{"compound": "orthorhombic CoCrFeO4", "space_group": "#74", "system": "neutral Cr monovacancy (V_Cr), supercell size: 28 atoms", "method": "r²SCAN", "remark": "not the ground state", "density of states N(E) averaged over approximately E_F ± 0.4 eV [states/eV per atom]": 0.363, "electron spin polarization in an energy window around E_F [%]": 28.03, "total spin moment per cell [μB]": 41.97, "largest local magnetic moment (spin contribution) [μB]": 3.866}
{"compound": "monoclinic Sn2GeSi4C3", "space_group": "#8", "method": "LAK", "density of states N(E) averaged over approximately E_F ± 0.4 eV [states/eV per atom]": 0.139}
{"compound": "orthorhombic Ba4GeP", "space_group": "#70", "system": "Sb on the Ge site (Sb_Ge), 1 out of 4", "method": "mBEEF", "density of states N(E) averaged over approximately E_F ± 0.4 eV [states/eV per atom]": 0.527}
{"compound": "YSc4", "space_group": "C2/m", "system": "neutral Sc-on-Y antisite, 30-atom cell", "method": "r²SCAN+D3(BJ)", "density of states N(E) averaged over approximately E_F ± 0.4 eV [states/eV per atom]": 1.745}
{"compound": "tetragonal MgTiRhPt", "space_group": "#111", "method": "MS-B86bl", "remark": "doubtful", "density of states N(E) averaged over approximately E_F ± 0.4 eV [states/eV per atom]": 0.613}
{"compound": "monoclinic MnFeAu4Pd3", "space_group": "#8", "method": "HSE03", "density of states N(E) averaged over approximately E_F ± 0.4 eV [states/eV per atom]": 0.315, "electron spin polarization in an energy window around E_F [%]": -16.11, "largest local magnetic moment (spin contribution) [μB]": 4.530, "ΔE_mix vs. C2/m Mn2Au4Pd3 and C2/m Fe2Au4Pd3 [meV per atom]": 0.277}
{"compound": "orthorhombic LaTiO3", "space_group": "#62", "method": "HSE", "density of states N(E) averaged over approximately E_F ± 0.4 eV [states/eV per atom]": 0.309}
{"compound": "hexagonal Hf2Pt3Ni3", "space_group": "#194", "system": "Y on the Hf site (Y_Hf) (site 2 of 2), 1 out of 12", "method": "HSE", "density of states N(E) averaged over approximately E_F ± 0.4 eV [states/eV per atom]": 0.126}
{"compound": "rhombohedral CuFeSb", "space_group": "#166", "system": "Pd on the Cu site (Pd_Cu) (6-fold site), 1 out of 8", "method": "HSE", "density of states N(E) averaged over approximately E_F ± 0.4 eV [states/eV per atom]": 0.318, "electron spin polarization in an energy window around E_F [%]": -6.24, "total spin moment per cell [μB]": 21.84, "largest local magnetic moment (spin contribution) [μB]": 2.917}
{"compound": "cubic Lu2Ru2O7", "space_group": "#227", "method": "TM", "density of states N(E) averaged over approximately E_F ± 0.4 eV [states/eV per atom]": 0.351, "electron spin polarization in an energy window around E_F [%]": -76.31, "largest local magnetic moment (spin contribution) [μB]": 1.538}
{"compound": "trigonal IrCu2", "space_group": "#164", "method": "r²SCAN", "density of states N(E) averaged over approximately E_F ± 0.4 eV [states/eV per atom]": 0.636}
{"compound": "orthorhombic La2Co5B4", "space_group": "#69", "system": "Ru on the Co site (Ru_Co) (site 1 of 3), 1 out of 15", "method": "r²SCAN", "density of states N(E) averaged over approximately E_F ± 0.4 eV [states/eV per atom]": 0.365}
{"compound": "orthorhombic Pd5Au3", "space_group": "#65", "method": "HSE", "density of states N(E) averaged over approximately E_F ± 0.4 eV [states/eV per atom]": 0.668, "Voigt–Reuss–Hill shear modulus [GPa]": 41.39, "isotropic Young's modulus in the Voigt–Reuss–Hill (VRH) scheme [GPa]": 114.5, "polycrystalline Poisson's ratio ν (Hill average)": 0.383, "polycrystalline longitudinal sound velocity [km/s]": 3.860, "transverse acoustic velocity v_T in polycrystalline form [km/s]": 1.679}
{"compound": "Ba3Rh7B2", "space_group": "C2/m", "system": "neutral Ba vacancy (20-fold site), 36-atom cell", "method": "rev-vdW-DF2", "density of states N(E) averaged over approximately E_F ± 0.4 eV [states/eV per atom]": 1.080}
{"compound": "tetragonal PdRh2S4", "space_group": "#141", "system": "neutral S on the Rh site (S_Rh), supercell size: 28 atoms", "method": "MS-PBEl", "density of states N(E) averaged over approximately E_F ± 0.4 eV [states/eV per atom]": 0.480}
{"compound": "hexagonal Ti2V2AlN3", "space_group": "#194", "system": "S on the N site (S_N) (next to 6 Ti), doped with 16.7% sulfur", "method": "HSEsol", "density of states N(E) averaged over approximately E_F ± 0.4 eV [states/eV per atom]": 0.395}